At the TASK level, interstitial H near the interface of pseudomorphic Si0.75Ge0.25 on Si(001) (6.8 Å into the Si from interface 1, bonded to 2 Si at charge +1, bonded to 1 Si at charge -1) (remark: one site in one model; a metastable level in HSE06; the same calculation in HSE06 missed its lab check) shows a thermodynamic charge-state transition energy (+1/0) from the valence band top of Si0.75Ge0.25 of 0.48 eV and a thermodynamic charge-state transition energy (0/-1) from the valence band top of Si0.75Ge0.25 of 0.32 eV. At the DFT-HSE06 level, a Si dangling bond (backed by one Ge, one O and one Si) with Sb in place of the Si near the interface of HfO2/SiO2 on Si0.75Ge0.25(001) strained to Si (0.6 Å into the Si0.75Ge0.25 from interface 1, the upper (001) face of Si0.75Ge0.25 against SiO2) (remark: one site in one model; one charge is only metastable; this method missed its lab check) shows a thermodynamic charge-state transition energy (0/-1) from the valence band top of Si0.75Ge0.25 of 1.33 eV, a thermodynamic charge-state transition energy (0/-2) from the valence band top of Si0.75Ge0.25 of 1.24 eV and a thermodynamic charge-state transition energy (-1/-2) from the valence band top of Si0.75Ge0.25 of 1.15 eV. At the TASK level, interstitial H near the interface of SiO2 on Si0.75Ge0.25(110) strained to Si (0.1 Å into the Si0.75Ge0.25 from interface 2, bonded to 2 Si at charge +1, bonded to 1 Si at charge -1) (remark: one site in one model; its depth differs with its charge; the same calculation in HSE06 missed its lab check) shows a thermodynamic charge-state transition energy (+1/-1) from the valence band top of Si0.75Ge0.25 of 0.28 eV.